First-principles data

calcium-doped ZrO$_2$ in the polar Pca2_1 phase, Ca on 3.12% of cation sites with compensating V_O on 1.56% of O sites, epitaxially strained to the (111) plane of the polar phase at +3% biaxial strain, in its own lowest-energy orientation, single Zr$_{31}$CaO$_{63}$ SQS; r2SCAN+rVV10; ECN of Ca: 5.9; mean bond distance of Ca to its bonded neighbours: 2.325 Å; ECN of Zr: 6.4; mean bond distance of Zr to its bonded neighbours: 2.149 Å; ECN of O: 3.3; mean bond distance of O to its bonded neighbours: 2.153 Å